a search for surface states (r2SCAN) run on Sr4GeSi3O8(OH)8 (#3) (remark: may differ on a face or cut of like energy) finished: computed combined extension of occupied and unoccupied surface states into the gap = 0.50 eV, computed extent of occupied surface states into the band gap = 0.36 eV, computed extent of unoccupied surface states into the band gap = 0.14 eV
DFT (PBEsol) run on CsBaBi2Nb3O12 (#155) finished: modulus of rigidity = 22 GPa, elastic modulus = 55 GPa
r2SCAN meta-GGA run on Nb4N5 (#87), (001) surface plane finished: ΔE_ads of undissociated NH3 at the r²SCAN level = -0.95 eV
r2SCAN meta-GGA run on K8Zn8Mo12O47(O2) (#1) finished: density = 3.93 g/cm3, decomposition energy ΔE_d (compound minus competing phases) = 38 meV/atom, atomization energy per atom = 4.98 eV/atom
r2SCAN+rVV10 run on Hg3Mo8Se16 (#164), neutral Se vacancy (VSe), Se-rich finished: energy of formation = 2.98 eV
r2SCAN meta-GGA run on W3B2 (#127) finished: enthalpy of formation = -0.28 eV/atom
r2SCAN+U run on Ca5V3O13 (#174) finished: density = 3.16 g/cm3, decomposition energy ΔE_d (compound minus competing phases) = -4 meV/atom
r2SCAN meta-GGA run on LiRh3O6 (#58) finished: volume per atom = 9.8 Å³/atom